compound & system & functional & remark & result \\
\hline
hydrogenated amorphous silicon carbonitride (SiCN:H) with 39% H (modelled as Si36N22C28H54) & one He atom, at one cell's bottleneck, centred 1.96 Å from the nearest atom of the undisturbed glass, closest contact He to H 2.09 Å, at the transition state & r2SCAN+rVV10 & the glass is a bond-switching model & highest harmonic frequency of the guest (host atoms fixed) 290 cm^-1; 2nd largest harmonic wavenumber of the guest species with the host immobilized 210 cm^-1 \\
HfAl$_{2}$O$_{5}$ glass & one H2O molecule, transition-state structure in one cell's limiting constriction, whose centre lies 1.73 Å from the nearest atom of the undistorted network, shortest contact 1.30 Å from guest H to host O & r2SCAN+rVV10 & a learned potential made the glass; for the intact gas, which may also react with the glass & 7th largest harmonic wavenumber of the guest species with the host immobilized 630 cm^-1; 8th largest harmonic wavenumber of the guest species with the host immobilized 390 cm^-1 \\